DFT results

TiAl7 (space group C2/m), neutral Al vacancy (site 2 of 4), 32-atom cell by DFT (r2SCAN) => density of states within about 0.4 eV of the Fermi level 0.476 states/eV per atom
Zr6TiC7 (space group C2/m) by DFT (r2SCAN) => density of states within about 0.4 eV of the Fermi level 0.144 states/eV per atom
hexagonal Co3Si (space group P63/mmc), vanadium substitutional on Co, 1 out of 18 by DFT-PBEsol => density of states within about 0.4 eV of the Fermi level 1.221 states/eV per atom
tetragonal Al5MgPt (space group P4/mmm), neutral vacancy on the Al sublattice (VAl) (12-fold site), 28 atoms per supercell by HISS => density of states within about 0.4 eV of the Fermi level 0.296 states/eV per atom
Heusler Co2FeGe by rMS-RPBEl => density of states within about 0.4 eV of the Fermi level 0.677 states/eV per atom, spin polarisation near the Fermi level -54.23 %, largest spin moment on one atom 3.007 μB
Hf4Ti2Al3C3 (space group C2/c), neutral Al-on-Ti antisite, 24-atom cell by TPSS => density of states within about 0.4 eV of the Fermi level 0.396 states/eV per atom
CoCu2Al4 (space group R-3m), neutral Al-on-Cu antisite, 28-atom cell by DFT (r2SCAN) => density of states within about 0.4 eV of the Fermi level 0.388 states/eV per atom, spin polarisation near the Fermi level -23.99 %, net spin moment of the cell 3.573 μB, largest spin moment on one atom 1.044 μB
tetragonal Ga5RhSc (space group P4/mmm), Ni substitutional on Rh (NiRh), 1 out of 4 by DFT (r2SCAN) => density of states within about 0.4 eV of the Fermi level 0.282 states/eV per atom
hexagonal AgIn3Rh2Y3 (space group P-62m) by DFT-PBEsol => density of states within about 0.4 eV of the Fermi level 0.596 states/eV per atom
ZrV4W (space group F-43m) by optB86b-vdW => density of states within about 0.4 eV of the Fermi level 1.307 states/eV per atom
TaSn2 (space group I4/mcm), Ga substituting for Sn, 1 in 16 by hybrid DFT (HSE06) => density of states within about 0.4 eV of the Fermi level 0.394 states/eV per atom
tetragonal ordered Pt2Ge0.5Si0.5 (space group P4/mmm) by DFT-PBEsol => density of states within about 0.4 eV of the Fermi level 0.268 states/eV per atom
tetragonal AuCrPt6 (space group P4/mmm), neutral Cr-on-Pt antisite defect (CrPt) (next to 4 Cr and 8 Pt), 32 atoms per supercell by r²SCAN+rVV10 => density of states within about 0.4 eV of the Fermi level 0.966 states/eV per atom, spin polarisation near the Fermi level 34.46 %, largest spin moment on one atom 2.950 μB
cubic tungsten (space group Im-3m) by HISS => density of states within about 0.4 eV of the Fermi level 0.272 states/eV per atom
orthorhombic Ru6SiV5 (space group Cmmm) by hybrid DFT (HSE06) => density of states within about 0.4 eV of the Fermi level 0.734 states/eV per atom
tetragonal Ba2MgOSr (space group P4/mmm), K substitutional on Ba (KBa), 1 out of 12 by DFT (r2SCAN) => density of states within about 0.4 eV of the Fermi level 0.721 states/eV per atom